Computed values

HSE06@PBE run on GaAl2P3, (010) film, roughly 12 Å in thickness, a {110} face of the cubic parent, outermost phosphorus substituted with arsenic finished: conduction band minimum below the vacuum level = 3.94 eV
LDA run on potassium hexafluorogermanate (K2GeF6) in No. 164, (10-10) slab, 19.5 Å thick finished: conduction band minimum below the vacuum level = 1.87 eV
r2SCAN+rVV10 run on BiSbSTe2 in No. 160, sheet, 1 layer thick (remark: doubtful) finished: conduction band minimum below the vacuum level = 4.31 eV
PBE run on Al2PAs in R3m, (11-20) surface, 9.9 Å film finished: conduction band minimum below the vacuum level = 4.58 eV
PBEsol run on InAl2P2As in P3m1, (11-20) surface, 6.0 Å film finished: conduction band minimum below the vacuum level = 5.01 eV
TPSS run on GeSb2Se2Te2 in No. 160, sheet, 2 layers thick (remark: doubtful) finished: conduction band minimum below the vacuum level = 4.61 eV
HSE06 run on CaMgSi in Pnma, (001) surface, 4.1 Å film finished: conduction band minimum below the vacuum level = 2.03 eV
PBE0@PBE run on GaAl3N4 (11-20) in No. 156, 6.3 Å thick finished: conduction band minimum below the vacuum level = 2.62 eV
HSE03 run on chalcopyrite copper indium sulfide (110) in No. 122, 3.9 Å thick finished: conduction band minimum below the vacuum level = 3.70 eV; vs measured: CuInS2 (chalcopyrite, I-42d): electron affinity 4.04 eV
LDA run on 6H-zinc sulfide (10-10), 10.9 Å thick finished: conduction band minimum below the vacuum level = 4.26 eV; vs measured: ZnS (phase not stated): electron affinity 3.9 eV (300 K)
HSE06 run on MgCdCl2Br2 in No. 8, sheet, 3 layers thick (remark: doubtful) finished: conduction band minimum below the vacuum level = 3.33 eV
PBE0@PBE run on w-boron nitride (10-10) in No. 186, 13.3 Å thick finished: conduction band minimum below the vacuum level = 1.65 eV; vs measured: BN (cubic, F-43m): electron affinity -0.3 eV
HSE06 run on 3C-silicon carbide (110), H-capped slab of thickness 13.9 Å finished: conduction band minimum below the vacuum level = 3.10 eV
LDA run on Si2GeN4 in P21/m, (010) surface, 5.9 Å film finished: conduction band minimum below the vacuum level = 4.76 eV
PBE run on molybdenum disulfide (MoS2), neutral vacancy on the Mo sublattice in a sheet, -2.4% in-plane biaxial strain, 36-atom supercell finished: conduction band minimum below the vacuum level = 5.35 eV
LDA run on β-GaS in P63/mmc, sheet, 4 layers finished: conduction band minimum below the vacuum level = 4.29 eV
optB88-vdW run on α-quartz germanium dioxide (0001) in No. 154, 5.7 Å thick finished: conduction band minimum below the vacuum level = 6.42 eV
PBE+D3(BJ) run on Ga4N3Cl3 in No. 8, sheet, 2 layers thick (remark: doubtful) finished: conduction band minimum below the vacuum level = 5.18 eV
HSE06 run on gamma-CuBr in F-43m, (110) surface, 8.1 Å film finished: conduction band minimum below the vacuum level = 3.34 eV
HSE06 run on ZrHf2S6, sheet finished: conduction band minimum below the vacuum level = 5.14 eV
LDA run on Ga6TeS2Se3, sheet (remark: doubtful) finished: conduction band minimum below the vacuum level = 4.20 eV
PBEsol run on BeGeAs2 (11-20) in No. 156, 3.8 Å thick finished: conduction band minimum below the vacuum level = 4.20 eV
r²SCAN run on thallium gallium telluride (TlGaTe2) in No. 140, (100) slab, 8.4 Å thick finished: conduction band minimum below the vacuum level = 4.53 eV
HSEsol run on zinc-blende SiGe (110) in No. 216, H-capped slab of thickness 9.8 Å finished: conduction band minimum below the vacuum level = 3.30 eV